Calculated properties

Crystal & Case & Theory & Remark & Activation energy relative to the separately adsorbed reactants [eV] \\
\hline
reaction Ir(Me-amd)(CO)2* + O* → Ir(CO)2* + CH3NC(CH3)(O)NCH3* on Ir(111) & Me-amd: N,N'-dimethylacetamidinate & optB88-vdW//rev-vdW-DF2 & the same calculation in rev-vdW-DF2 missed its lab check; only an estimate, as no saddle converged; further bonds break past the saddle & 1.42 \\
reaction Ru(chd)(CO)3* + O* → Ru(CO)3* + cyclo[CH(O)CH2CH2CHCHCH]* on Ru(0001) & chd: 1,3-cyclohexadiene & rev-vdW-DF2 & this method missed its lab check; only an estimate, as no saddle converged & 2.62 \\
TiCl* + H* → Ti* + HCl* on Al3Ti (110), Al-terminated surface & - & RPBE//rev-vdW-DF2 & a lower minimum lies just before the saddle; the top lies below the separated reactants or products & 2.11 \\
MoO2Cl2* + Al* → MoO2Cl* + AlCl* step on the (110) surface of Mo & - & optB88-vdW//rev-vdW-DF2 & the same calculation in rev-vdW-DF2 missed its lab check; the barrier may be too low, as DFT didn't follow the whole path & 0.73 \\
cyclo[CCH(O)CHCHCHCH2]* + O* → cyclo[CCH(O)CHCHCHCH]* + OH* on Rh(211) & - & rev-vdW-DF2 & this method missed its lab check & 1.36 \\
elementary step Al(C2H5)3Br* + ScBr2* → Al(C2H5)2Br* + Sc(C2H5)Br2* on Al/Sc-terminated Al3Sc(111) & - & r2SCAN+rVV10//rev-vdW-DF2 & the same calculation in rev-vdW-DF2 missed its lab check; the saddle is only one stage's, and another may be higher; DFT didn't follow the whole path & 0.33 \\
reaction Al(N(CH3)2)* + H* → Al* + HN(CH3)2* on Al-terminated γ-TiAl(110) & - & r2SCAN+rVV10//rev-vdW-DF2 & the same calculation in rev-vdW-DF2 missed its lab check; the slab's lower magnetic state isn't used & 1.84 \\
elementary step Al(CH3)2Cl2* + Rh(CO)2* → Rh(CH3)(CO)2* + Al(CH3)Cl2* on Al/Rh-terminated RhAl(110) & - & optB88-vdW//rev-vdW-DF2 & the same calculation in rev-vdW-DF2 missed its lab check; the saddle is only one stage's, and another may be higher; DFT didn't follow the whole path; the saddle is mainly another motion than the bond's breaking & 0.80 \\
surface reaction H2O_ads + Cl_ads → HCl_ads + OH_ads on Si-terminated NbSi2(10-12) & - & rev-vdW-DF2 & this method missed its lab check & 0.59 \\
surface reaction H2(ads) + Cl(ads) → HCl(ads) + H(ads) on Ni-terminated δ-Ni2Si(100) (lattice parameters b < a < c) & - & r2SCAN+rVV10//rev-vdW-DF2 & the same calculation in rev-vdW-DF2 missed its lab check; only an estimate, as no saddle converged & 1.24 \\
elementary step Al(CH3)3Cl* + Ir(CO)3* → Ir(CH3)(CO)3* + Al(CH3)2Cl* on Al/Ir-terminated IrAl(110) & - & r2SCAN+rVV10//rev-vdW-DF2 & the same calculation in rev-vdW-DF2 missed its lab check; only an estimate, as no saddle converged & 0.94 \\
CH2CH* + O* → C2H2* + OH* step on the (111) surface of Cu & - & r2SCAN+rVV10//rev-vdW-DF2 & the same calculation in rev-vdW-DF2 missed its lab check & 0.92 \\